First-principles data

When ScSnInC2 (P-4m2) is calculated with PBE, the E_f is 0.74 eV/atom. When K4ZnBiAs (R3m) (-0.5% biaxial strain in the (10-10) plane) is calculated with r2SCAN, the strain energy is 0.210 meV/atom and the avg. in-plane stress (+ = tension) is -0.169 GPa. We ran HSE06 on Rb₅NaSe₃ (P6̄2m, no. 189) and found that its calculated VBM–CBM gap is 1.88 eV. When SnSi4C5 (P3m1) (-2% uniaxial strain along [1-100]) is calculated with PET-MAD-S 1.6 (machine-learned potential), the mean atomic volume is 11.3 Å³/atom.